Calculated properties

[r2SCAN+rVV10] SiMe3(OEt) adsorbed on amorphous SiO2 with 4.1 Si-CH3 per nm², coverage 0.69 × 10¹⁴ cm⁻², molecular state (remark: one small patch, and a learned potential made the glass): shortest nonbonded distance from adsorbate H to surface O = 2.45 Å, largest change in C-O bond length on adsorption = 0.013 Å
[r2SCAN on r2SCAN+rVV10 geometries] 2H-phase MoSe₂ (P63/mmc) with 4.17% Nb-for-Mo substitution (dopant concentration 6.7×10²⁰ cm⁻³), layered bulk crystal, periodic neutral dopants, pristine r2SCAN+rVV10 cell, no SOC (remark: the same calculation in HSE06 missed its lab check): calculated change in the band gap (undoped host with as many holes in jellium) = 0.009 eV
[RPBE at r2SCAN's lattice] beta-silicon nitride, Si–H defect pair (Si_N–Hᵢ), charge 0, C1 but nearly Cs symmetry, local vibrational mode: the 2nd highest of 2, a bend or wag of H across its bond to Si, in a phonon gap (remark: its lab check passed, but had no case like this): harmonic wavenumber = 794 cm-1
[ωB97M-V/SMD//B3LYP-D4] fourth transition state in the aqueous cleavage of the Si-O bond of Si(OSiH3)(OH)F-OSiH3 (a cluster model of SiO2) by water (helped by H3PO4), 3 further explicit waters, etchant at 1 mol/L, associative path; at this point: Si-O breaks: Si-O Wiberg bond order (bond to the leaving group) = 0.22, intrinsic atomic orbital charge on the central Si = 1.95 e, intrinsic atomic orbital charge on the leaving O = -0.87 e
[transition-state theory on rev-vdW-DF2//r2SCAN+rVV10] bare Ru(0001), HfI4 adsorbed on a full inhibitor layer of 3-hexyne (bound by hexyne → C6H9* + ½ H2; 3.2 per nm²), less one molecule per cell,, 1.57 nm² cell, gas at 10 Pa (remark: not checked against measurements; it binds more strongly between the inhibitors; with estimated vibrations): log10 of the equilibrium fractional coverage by the intact molecule, ignoring reactions (250 °C) = -10.4
[transition-state theory on PBEsol with r2SCAN+rVV10's prefactor] lone Mo adatom on the Sb-alloyed Cu(111) surface, with Sb in 25% of top-layer sites (remark: not checked against measurements; functionals disagree on its spin; the added element's arrangement is assumed): rate per path of hopping in the easiest direction (25 °C) = 810000 s⁻¹, rate per path of hopping in the easiest direction (100 °C) = 1.5e+07 s⁻¹, rate per path of hopping in the easiest direction (250 °C) = 4.1e+08 s⁻¹, rate per path of hopping in the easiest direction (400 °C) = 2.6e+09 s⁻¹
[r2SCAN] P at the Σ9 (114)[1-10] symmetric tilt grain boundary in fcc Rh, most stable interstitial site, one solute atom per 1.23 nm² (remark: this method missed its lab check): segregation energy from a substitutional site in bulk Rh (negative if bound) = -0.60 eV
[rev-vdW-DF2] the reaction COOH* → CO2* + H* on Si-terminated PtSi(011) (axes b < a < c): O-H distance in the transition state (breaking bond) = 1.28 Å, magnitude of the transition state's imaginary frequency (rigid slab) = 1420 cm-1, net Bader charge on the adsorbate in the transition state = -0.72 e, zero-point correction to the forward barrier = -0.17 eV
[PBEsol on r2SCAN+rVV10 geometries] slab model of the tetragonal HfO₂ (100) surface (P42/nmc, free-standing, 8 cation layers), hkl for a 3.6 × 3.6 × 5.2 Å cell, 3 O_ads (peroxo) per 37 Å² cell per side (remark: not checked against measurements; it may have no barrier to the lower form; rough, as the bare film leaves this phase; only metastable): energy change from the bare film (per O added as a peroxide, taking up O2, negative if favorable) = 0.610 eV
[transition-state theory on r2SCAN+rVV10] hydrogen-terminated silicon (111) with one Si-H bond per top-layer atom, etch step (*Si)3SiBr + Br2(g) → (*Si)2SiBr2 + *SiBr (Br2 breaking the Si-Si back bond), computational cell spanning 1.15 nm² in the surface plane (remark: this method missed its lab check on barriers; a lower path may exist): log10 of the rate of crossing the barrier in s⁻¹ (from the gas at 1 Torr, per free site, 25 °C) = -17.2, log10 of the rate of crossing the barrier in s⁻¹ (from the gas at 1 Torr, per free site, 250 °C) = -9.0, log10 of the rate of crossing the barrier in s⁻¹ (from the gas at 1 Torr, per free site, 600 °C) = -4.5, log10 of the rate constant of crossing the barrier in s⁻¹ (from the adsorbed state, 25 °C) = -11.0, log10 of the rate constant of crossing the barrier in s⁻¹ (from the adsorbed state, 250 °C) = -1.1, log10 of the rate constant of crossing the barrier in s⁻¹ (from the adsorbed state, 600 °C) = 4.2
[r2SCAN] Re2Al in I4/mmm, off-center C on Re's site: relaxation volume (216-site supercell) = -0.3 Å³, distance from the defect atom to the nearest Re atom = 2.07 Å, displacement of the C defect atom from the center of its site = 1.23 Å, Bader charge of the C defect atom = -1.47 e
[HSE06 on r2SCAN geometries] InGaZnO₄ quenched into the amorphous state at 270 K ps⁻¹, Ga atom (neighbours O at 1.78, 1.80 and 1.80 Å; nearest metal Ga at 3.17 Å; 2.43 Å from the defect) at an O vacancy (charge +2; the missing O was bonded to 1 In, 1 Ga and 2 Zn; nearest metals In at 2.2 Å, Ga at 2.4 Å, Zn at 2.4 Å, Zn at 2.5 Å and In at 3.6 Å) (remark: such values missed their lab check; a learned potential made the glass): quadrupole coupling C_Q of ⁷¹Ga = 62.7 MHz, field-gradient asymmetry η = 0.21